Formula & Case & Method & Remark & Result \\
\hline
a-SiO2 surface at a coverage of 4.1 OH/nm² & band of the Si-O stretch of OH bonded to Si (mixed with the bend of OH bonded to Si; motion of the slab's own bonds; the higher in wavenumber of 2 such; one mode per cell) at the reacting site before the step O-H* + O-SiCl3* → (O)2SiCl2* + HCl (earlier: SiCl4 binds at O-H and loses Cl as HCl), 1.5 nm² cell & r2SCAN+rVV10 & such values missed their lab check in r2SCAN+rVV10; one small patch, and a learned potential made the glass & vibrational frequency in the harmonic approximation 1035 cm⁻¹ \\
reaction MoCp(CO)2(NO)(g) + 3/2 HCHO(g) → Mo(s) + 3/2 C2H2(g) + HCN(g) + 9/2 CO(g) + 2 H2(g) & - & ωB97M-V with measured sublimation enthalpies & this method missed its lab check & ΔH(298 K) of reaction 3.21 eV \\